O dangling bond (backed by one Si) near the interface of SiO2 on Si0.75Ge0.25(110) strained to Si, a-SiO₂ side of interface 1, d = 5.8 Å
functional: TASK
remark: one site in one model; shallow levels aren't counted
charge state stable throughout the band gap of Si₀.₇₅Ge₀.₂₅: -1 e

B on Si's site near the interface of HfO2/SiO2 on Si0.75Ge0.25(001) strained to Si, 3.1 Å into the Si₀.₇₅Ge₀.₂₅ from interface 1, its upper (001) face against SiO₂
functional: DFT-r2SCAN
remark: one site in one model; shallow levels aren't counted
charge state stable throughout the band gap of Si₀.₇₅Ge₀.₂₅: -1 e